Task: estimate the r²SCAN+U+rVV10 result for CuFeGaRhO5 [Cmc21].
Answer: modulus of elasticity in shear 50 GPa and Young modulus 135 GPa

Q: What does r2SCAN give for MgMn2GaGe2 [P4mm]?
A: The cell volume per atom is 17 Å^3/atom.

Q: What does r2SCAN give for Ba3Sn3N4 [C2/m]?
A: The D_calc is 5.74 g cm⁻³, the energy relative to competing phases is 156 meV atom⁻¹, the cohesive energy is 3.97 eV per atom and the density of states at the Fermi level is 0.05 per eV per atom.

Q: What does r²SCAN+rVV10 give for Sr3MgAs6O18I2 [P3]?
A: The calculated bandgap is 0.3 eV.

Q: What does r2SCAN give for CoSc2VN4 [P1]?
A: The formation enthalpy is -1.2 eV per atom.

Task: estimate the r2SCAN result for Gd2MgO4 [P63/mmc].
Answer: magnetic moment 0.0 μB per atom

Task: estimate the HSE06 result for Mn2Si3O8 [P-1].
Answer: calculated smallest valence-to-conduction band separation at the same k-point 4.84 eV

Q: What does r²SCAN+rVV10 give for GeMoSe5 [P-1]?
A: The formation enthalpy is -0.4 eV per atom.